DFT results

a-InGaZnO4, In atom (with a share of the trapped electrons; neighbours O at 2.14, 2.16, 2.28 and 2.58 Å; nearest metal Zn at 2.55 Å; 3.28 Å from the defect) at interstitial H (charge -1; as a hydroxyl; nearest metals Zn at 2.5 Å, Ga at 2.6 Å, Ga at 2.6 Å, Zn at 2.7 Å and In at 3.0 Å) by r2SCAN (remark: such values missed their lab check, which had only other elements; a learned potential made the glass; it may ionize in a larger cell; metals trap two of the electrons, and in HSE06 such forms are almost never as stable as charge +1; includes a lasting rearrangement of the glass) → quadrupole coupling C_Q of ¹¹⁵In -371 MHz, field-gradient asymmetry η 0.62
clean Si(111)-2×2 with adatoms, reaction H2O(g) → OH* + H* (dissociative adsorption; OH goes to the Si adatom and H to the Si rest atom) at an adatom and the nearest rest atom (bare Si and bare Si), 1.54 nm² cell by r2SCAN+rVV10 (remark: its k-points omit Γ, so the gap may be too wide) → calculated gap of the thin slab with its surface states (before the step) 0.79 eV, calculated gap of the thin slab with its surface states (at the transition state) 0.73 eV, calculated gap of the thin slab with its surface states (with the products adsorbed) 0.71 eV
wurtzite AlN, B_i defect, net charge +3 e by PBEsol (remark: from a small supercell, whose images affect the defect strongly) → distance from B to N (the 3 nearest N) 1.51 Å, stretching force constant between B and N (the 3 nearest N) 12.3 eV/Å², distance from B to Al (the 3 nearest Al) 2.19 Å, stretching force constant between B and Al (the 3 nearest Al) 8.1 eV/Å²
cubic ZnSe, B_Se defect by r2SCAN with HSE06 band edges (remark: the host's gap may be too narrow) → transition level above valence band (+1/0) 0.63 eV, transition level below conduction band (+1/0) 1.79 eV, transition level above valence band (0/-1) 1.09 eV, transition level below conduction band (0/-1) 1.33 eV, transition level above valence band (-1/-2) 1.82 eV, transition level below conduction band (-1/-2) 0.60 eV [lab value: ZnSe (F-43m): defect level below the conduction band 25.6 meV (for B, donor)]
gas-phase reaction InHF2 → InHF + F by a collision-limit estimate on r2SCAN-D4//PBE0-D3(BJ) (remark: not checked against measurements) → log10 of an upper bound on the high-pressure rate constant in s⁻¹ (200 °C) -33.5, log10 of an upper bound on the high-pressure rate constant in s⁻¹ (300 °C) -24.7, log10 of an upper bound on the high-pressure rate constant in s⁻¹ (400 °C) -18.5
aqueous cleavage of the Si-O bond of Si(OH)2-O in the ring Si(OH)2O(Si(OH)2O)3 (a cluster model of SiO2) by HF with H3O⁺, associative reaction path, 1 M etchant as a preformed complex, 3 added explicit waters by LC-ωPBE-D3(BJ)/SMD//B3LYP-D4 (remark: this method missed its lab check) → Gibbs energy barrier at 25 °C (largest rise from the reactants or any minimum reached first) 48.3 kJ/mol, log10 of the Eyring rate per bond in s⁻¹ (25 °C, 1 mol/L of preassociated etchant) 4.3
the gas-phase dissociative electron attachment e⁻ + BF2Br → BFBr⁻ + F by r2SCAN-D4//ωB97X-D3(BJ) (remark: not checked against measurements) → thermochemical threshold energy at 0 K 5.62 eV
clean W(110), reaction Hf(NMe2)4 → C8H23HfN4* + H* (by C-H scission; Hf(NMe2)4 = tetrakis(dimethylamido)hafnium) at a full inhibitor layer of butanoic acid (bound by nPrCOOH → C4H7O* + O* + ½ H2; 4.0 per nm²), less one molecule per cell,, 1.48 nm² periodic slab model by r2SCAN+rVV10 → Bader charge of the reacting W atom at the transition state 0.47 e, Bader charge of the reacting C atom at the transition state 0.59 e, Bader charge of the reacting H atom at the transition state -0.33 e
Zr(CH3NCH2)(N(CH3)2) adsorbed on Si-terminated ZrSi2(021) (axes c < a < b) by rev-vdW-DF2 → net Bader charge on the adsorbate -0.02 e, work function change on adsorption (one adsorbate per 0.92 nm²) -1.38 eV, highest harmonic wavenumber of the adsorbate 3001 cm-1
reaction H2* → 2 H* on Si-terminated tetragonal MoSi2(112) precovered with 14.5 O per nm², periodic surface cell of 1.24 square nanometres by rev-vdW-DF2 (remark: this method missed its lab check on clean surfaces' barriers; the layer has a lower arrangement that the search missed; the surface itself rearranges; may include a further rebuilding of the surface; it binds differently on the clean surface) → energy of the transition state less that on the clean surface, both relative to the gas 0.37 eV
gas-phase reaction AsMe3 + HF → AsMe2F + CH4 by ωB97M(2)//PBE0-D3(BJ) (remark: not checked against measurements; the barrier from the reactants' complex may be much higher) → activation enthalpy at 298 K (one step, from separated reactants) 203.4 kJ/mol
the reaction Rh(acac)3* → Rh(acac)2* + acac* on Rh(111) precovered with 7.6 H per nm², 1.57 nm² cell, acac: acetylacetonate by harmonic transition-state theory on optB88-vdW//rev-vdW-DF2 (remark: the same calculation in rev-vdW-DF2 missed its lab check on clean surfaces' barriers; any barrier to entering the layer is left out; no saddle, and the path may rise further; may be too fast, as any rise to the separated fragments isn't counted) → log10 of the reaction probability per collision from the gas (300 °C, if the layer doesn't block it) -0.1